DFT results

Crystal; Space group; Case; Method; Remark; Result
In2Ga3P2Sb3 (010) surface; Cm, monoclinic; 8.5 Å film; r²SCAN; -; surface energy 0.5 J/m2
Cd3Hg2Se5; R3m; (11-20) surface, 8.6 Å film; HSE06; -; valence band maximum below the vacuum level 6.1 eV
MgPd2Cu; C2/m, monoclinic; Li atom occupying a Cu lattice site (Li_Cu), 1 in 8; PBEsol; doubtful: the cells may differ in a second way, such as a distortion that only some of them made, so their differences needn't come from the stated change; "a-axis length 6.037 Å; b 6.052 Å; lattice parameter c 6.835 Å; average bond length at the dopant site (14 nearest neighbors) 2.808 Å"
Y3Sc4AlN8; P2, monoclinic; neutral antisite Al on the Sc sublattice (Al_Sc) (site 4 of 4), 32-atom cell, from the pure elements; PET-OMat-S+D3(BJ) (machine-learned potential); -; energy of formation 2.2 eV